DFT results

Crystal & Case & Theory & Remark & Hf 4f7/2 binding energy shift relative to the substrate peak [eV] \\
\hline
hydroxylated monoclinic HfO2(-111), with 2.3 terminal OH and 2.3 bridging OH per nm² & surface Hf atom (bonded to 6 O, and to Br of the adsorbate; 1.9 Å below the adsorbate-free surface's top heavy atom) beside intact adsorbed HBr, coverage 0.76 per nm² & PBEsol ΔSCF on r²SCAN+rVV10 geometries & its lab check passed, but had no case like this; at best metastable, as a reacted form is lower; less sure for a transition metal in a compound & 0.19 \\